{"compound": "the rock-salt TiC(001) / fcc Ir(111) junction", "system": "listed from the bottom up, matched at 11:16 surface cells, strained by up to 1%, each crystal's close-packed rows turned from the last one's by 4°", "method": "PBEsol + Landauer transport", "remark": "the same calculation in r2SCAN missed its lab check on sharp joins of pure metals; an idealized interface", "specific resistance [fΩ m²]": 3.40, "mean electron reflection probability (incident from the lower TiC) [%]": 38.5, "mean electron reflection probability (incident from the upper Ir) [%]": 90.1, "Landauer conductance per area [×10¹⁵ S/m²]": 0.1894}
{"compound": "a-InGaZnO4 model prepared by cooling at 270 K/ps", "system": "In atom (bonded to 5 O; to 6 O without the defect; 2.71 Å from the defect) at an O vacancy holding two H (charge +2; as one H on metal and a hydroxyl; the missing O was bonded to 1 In, 1 Ga and 2 Zn; nearest metals Ga at 1.8 Å, Zn at 2.1 Å, In at 2.3 Å, Zn at 2.5 Å and Zn at 3.3 Å)", "method": "LAK on r2SCAN geometries", "remark": "such values missed their lab check, which had only other elements; a learned potential made the glass", "quadrupole coupling C_Q of ¹¹⁵In [MHz]": 323}
{"compound": "(101) face of alpha-cristobalite SiO2 carrying 4.9 hydroxyls per square nanometre as single silanols", "system": "C atom (in C2H7HfO3Zn; bonded to 2 H, C and Zn) of the adsorbed product of the step Hf-O-H* + ZnEt2 → Hf-O-ZnEt* + C2H6 (earlier: HfCl4 binds at O-H and loses Cl as HCl, then H2O replaces the grafted group's Cl with OH, releasing HCl (three times)), coverage = 0.61/nm2", "method": "PBEsol ΔSCF on r2SCAN+rVV10 geometries", "remark": "not checked against measurements; the product may have lower forms", "core-level C 1s binding-energy shift (relative to C bonded to 2 H, C and Zn in gaseous ZnEt2) [eV]": 0.05}
{"compound": "rutile SnO2", "space_group": "P42/mnm", "system": "interstitial O, in its lowest form at each charge", "method": "HSE", "remark": "not checked against measurements", "relaxation volume (charge +2, Fermi level at the valence band top) [Å³]": 8.1, "relaxation volume (charge +2, Fermi level at the conduction band bottom) [Å³]": 25.7, "slope of the formation energy with tensile biaxial strain in the (001) plane (charge +2, Fermi level at the valence band top) [meV/%]": -138, "slope of the formation energy with tensile strain under uniaxial stress along [100] (charge +2, Fermi level at the valence band top, minimum over orientations) [meV/%]": -51, "slope of the formation energy with tensile strain under uniaxial stress along [100] (charge +2, Fermi level at the valence band top, maximum over orientations) [meV/%]": -7}
{"compound": "AlN(10-10) with one NH2 adsorbed at each top-layer Al site and one H at each top-layer N site", "system": "C atom (in C9H24HfN3; bonded to 3 H and N; one of 3 alike) of the adsorbed product of the step N-H* + Hf(NEtMe)4 → N-Hf(NEtMe)3* + HNEtMe, coverage = 1.08/nm2", "method": "PBEsol ΔSCF on r2SCAN+rVV10 geometries", "remark": "its lab check passed, but had no case like this; the product may have lower forms", "core-level C 1s binding energy (from the vacuum level of the adsorbate-free surface, calibrated to one measured line) [eV]": 289.19}
{"compound": "gas-phase dissociation GeMe2Cl2⁺ → GeMeCl2 + CH3⁺", "method": "ωB97M-V//ωB97X-D3(BJ)", "remark": "not checked against measurements", "dissociation energy at 0 K [eV]": 3.01}
{"compound": "H/W(110) with 7.1 H atoms nm⁻² adsorbed on the originally clean surface", "system": "in-plane supercell area: 0.85 nm2", "method": "r2SCAN+rVV10", "remark": "from a provisional projection", "mean H-W ICOHP (added H bonded to 3 W) [eV]": -1.66, "mean H-W bond order ICOBI (added H bonded to 3 W)": 0.22}
{"compound": "N occupying the oxygen site in amorphous 2:3:1 In-Ga-Zn oxide", "system": "net defect charge -1, nitrogen as nitride, bound to gallium at 1.94 Å and to three indium atoms at 2.08, 2.15 and 2.18 Å", "method": "r²SCAN", "remark": "a learned potential made the glass", "highest harmonic wavenumber of the defect's atoms, with the host held [cm-1]": 738, "Bader charge of that N [e]": -1.57}
{"compound": "bare Ru(0001)", "system": "reaction [C2H5O]* + Hf(MeCp)2Me(OMe) → Me* + [C2H5O]Hf(MeCp)2(OMe) (Hf(MeCp)2Me(OMe) = methoxo(methyl)bis(methylcyclopentadienyl)hafnium) at a full inhibitor layer of ethanol (bound by EtOH → C2H5O* + ½ H2; 5.7 per nm²), less one molecule per cell,, 1.57 nm² cell, gas at 10 Pa", "method": "transition-state theory on optB88-vdW//r2SCAN+rVV10", "remark": "not checked against measurements; an unconfirmed saddle; the separated products may be too high; with estimated vibrations", "log10 of the net rate per site in s⁻¹, ignoring competing reactions (150 °C)": -11.5, "log10 of the net rate per site in s⁻¹, ignoring competing reactions (250 °C)": -10.2, "log10 of the net rate per site in s⁻¹, ignoring competing reactions (350 °C)": -9.2}
{"compound": "a free-standing (0001) film of 4 cation layers cut from hexagonal (P-3m1) La2O3", "system": "indexed on a 3.9 × 3.9 × 6.1 Å cell, 2×2 cell, with 5 H2O taken up on each face per 53 Å² cell", "method": "r2SCAN on r2SCAN+rVV10 geometries", "remark": "the same calculation in r2SCAN+rVV10 missed its lab check; the film left that phase as it relaxed, and what it became depends on the search; the phase may yet survive in DFT", "energy change from the bare film (per H2O taken up, negative if favorable) [eV]": -1.229}
{"compound": "unimolecular decomposition of ReO3H(g) to ReO3(g) and H(g)", "method": "ωB97M-V//ωB97X-D3(BJ)", "remark": "not checked against measurements", "bond dissociation energy at 0 K [eV]": 3.44}
{"compound": "Si–Ge bond cleavage in SiH(GeH3)(OH)-GeH3 (a cluster model of SiGe) by F⁻ in aqueous solution", "system": "with 3 extra explicit water molecules and 1 M etchant, via an associative route", "method": "r2SCAN-D4/SMD//B3LYP-D4", "remark": "this method missed its lab check", "Gibbs energy of the product complex relative to the separated reactants (25 °C) [kJ/mol]": -48.6}